Calculated properties

A S substitutional on O in rutile SnO₂ (space group P4₂/mnm, #136) (net spin 0 μB at charge +6 and 1 μB at charge +5, in a metastable form at charge +5) was studied in HISS (remark: it has rearranged away from the named sites; one charge is never the lowest (negative U); the same atoms are lower as another defect; an unsure charge correction), where its offset ΔQ of the potential energy curve minima for charge states +6 and +5 equals 6.37 amu^½ Å and its maximum displacement of any atom between the q = +6 and q = +5 geometries equals 0.64 Å.

the antipolar Pbca phase of Hf₀.₅Zr₀.₅O₂ with 6.25% Sn substitution on the cation sublattice (clamped to the polar phase's (111) plane at -2% biaxial strain, in its own lowest orientation, one quasi-random Hf15Zr15Sn2O64 cell) was studied in LDA (remark: not checked against measurements), where its short lattice constant of the pseudocubic cell equals 4.939 Å, its intermediate pseudocubic lattice constant equals 4.983 Å and its maximum pseudocubic lattice parameter equals 5.155 Å.